{"formula": "amorphous In-Ga-Zn-O (In:Ga:Zn = 1:4:1)", "case": "Ga atom (bonded to 4 O; 2.79 Å from the defect) at interstitial H (charge -1; as H on metal; nearest metals Ga at 1.6 Å, Zn at 1.8 Å, Ga at 2.8 Å, Ga at 2.9 Å and In at 3.1 Å)", "xc": "HSE06 on r²SCAN geometries", "remark": "such values missed their lab check; a learned potential made the glass; usually not the lowest form at this charge; includes a lasting rearrangement of the glass", "quadrupole coupling C_Q of ⁷¹Ga [MHz]": 17.9}
{"formula": "indium gallium oxide (amorphous, 1 In per 5 Ga)", "case": "Ga atom (bonded to 5 O; 3.40 Å from the defect) at interstitial H (charge -1; as a hydroxyl; nearest metals Ga at 2.3 Å, Ga at 2.8 Å, Ga at 2.8 Å, Ga at 2.8 Å and Ga at 3.2 Å)", "xc": "LAK on r²SCAN geometries", "remark": "such values missed their lab check; a learned potential made the glass; the structure isn't a minimum in HSE06; metals trap two of the electrons, and in HSE06 such forms are almost never as stable as charge +1", "quadrupole coupling C_Q of ⁷¹Ga [MHz]": 15.3}
{"formula": "amorphous Ga2O3 (a-Ga2O3)", "case": "Ga atom (bonded to 5 O; to 4 O without the defect; 3.73 Å from the defect) at an O vacancy holding one H (charge -1; as H on metal; the missing O was bonded to 3 Ga; nearest metals Ga at 1.6 Å, Ga at 1.9 Å, Ga at 2.1 Å, Ga at 3.2 Å and Ga at 3.4 Å)", "xc": "LAK on r²SCAN geometries", "remark": "such values missed their lab check; a learned potential made the glass; metals trap two of the electrons", "quadrupole coupling C_Q of ⁷¹Ga [MHz]": -32.7}
{"formula": "gallium zinc oxide (amorphous, 2 Ga per 1 Zn)", "case": "Ga atom (bonded to 4 O; 3.71 Å from the defect) at an O vacancy (charge 0; the missing O was bonded to 3 Ga; nearest metals Ga at 1.3 Å, Ga at 1.8 Å, Ga at 2.9 Å, Zn at 3.4 Å and Ga at 3.5 Å)", "xc": "DFT-r2SCAN", "remark": "such values missed their lab check; a learned potential made the glass; includes a lasting rearrangement of the glass", "quadrupole coupling C_Q of ⁷¹Ga [MHz]": -16.0, "field-gradient asymmetry η": 0.57}
{"formula": "indium gallium oxide (amorphous, 1 In per 2 Ga)", "case": "Ga atom (bonded to 4 O; 2.22 Å from the defect) at interstitial H (charge -1; as H on metal; nearest metals Ga at 1.6 Å, Ga at 2.2 Å, Ga at 2.6 Å, In at 2.8 Å and Ga at 3.1 Å)", "xc": "HSE06 on r²SCAN geometries", "remark": "such values missed their lab check; a learned potential made the glass; usually not the lowest form at this charge", "quadrupole coupling C_Q of ⁷¹Ga [MHz]": -30.0}